Simulation summary

Formula	Space group	Case	Method	Remark	Result
YRh3In2	P-3m1, no. 164	-	r²SCAN	-	elongation of the crystal's equilibrium form 1; Wulff shape flatness 1.018; mean surface energy of the equilibrium morphology 1.33 J/m2; energy of formation of a 5 nm nanocrystal -0.524 eV atom⁻¹; Wadell sphericity of the Wulff polyhedron 0.91
tungstenite (tungsten disulfide)	P6_3/mmc, no. 194	tantalum at the tungsten position (Ta_W)	a hydrogen-like model (on r2SCAN+rVV10's band mass)	a hydrogen-like estimate	acceptor energy level EA measured from the top of the valence band 0.09 eV; deepest defect level measured from the nearest band edge 0.09 eV
cerium(IV) silicate	I4_1/amd, no. 141	-	HSE	-	calculated energy gap 3.19 eV
BaSnO2	P21/c	-	r2SCAN+rVV10	-	D_calc 6.17 g/cm^3; energy above the lowest-energy combination of other phases 98 meV per atom; cohesive energy (E_coh) 5.11 eV atom⁻¹